hydrogen transfer from adsorbed CH3CHC to the Si-terminated TiSi(210) surface (b < c < a setting) to form adsorbed CH2CHC by rev-vdW-DF2 (remark: this method missed its lab check) → barrier height from the adsorbed reactant to the transition state 0.47 eV
reaction Ru(PhEt)(chd)* → Ru(chd)* + PhEt* on Ru(0001) precovered with 0.6 PhEt per nm², 1.59 nm² cell, PhEt: ethylbenzene, chd: 1,3-cyclohexadiene by optB88-vdW//rev-vdW-DF2 (remark: the same calculation in rev-vdW-DF2 missed its lab check on clean surfaces' barriers; DFT didn't follow the whole path) → barrier height from the adsorbed reactant to the transition state 0.97 eV
CH2OH* dissociation into CH2* + OH* on the nitrogen-terminated (10-11) surface of ε-TaN by r²SCAN+rVV10//rev-vdW-DF2 (remark: the same calculation in rev-vdW-DF2 missed its lab check) → barrier height from the adsorbed reactant to the transition state 0.46 eV
CH3CH2C(a) → CH3CHC(a) + H(a) on the Pt(111) facet by RPBE//rev-vdW-DF2 → barrier height from the adsorbed reactant to the transition state 1.21 eV
COOH(a) → COH(a) + O(a) on the Ir(211) facet by r²SCAN+rVV10//rev-vdW-DF2 (remark: the same calculation in rev-vdW-DF2 missed its lab check) → barrier height from the adsorbed reactant to the transition state 1.43 eV
CH3CHCH* dissociation to CH2CHCH* + H* on the RhAl(110) surface exposing both Al and Rh by optB88-vdW//rev-vdW-DF2 (remark: the same calculation in rev-vdW-DF2 missed its lab check) → barrier height from the adsorbed reactant to the transition state 1.06 eV
reaction Co(acac)3* → Co(CH3C(O)CHC(CH2)O)(acac)2* + H* on Co/Si-terminated CoSi(100), acac: acetylacetonate by RPBE//rev-vdW-DF2 (remark: the reactant is unbound in this method, so this means little) → barrier height from the adsorbed reactant to the transition state 1.01 eV
the reaction Al(Me-amd)(C2H5)* → Al(Me-amd)* + C2H5* on Al/Sc-terminated Al3Sc(111), Me-amd: N,N'-dimethylacetamidinate by optB88-vdW//rev-vdW-DF2 (remark: the same calculation in rev-vdW-DF2 missed its lab check) → barrier height from the adsorbed reactant to the transition state 1.18 eV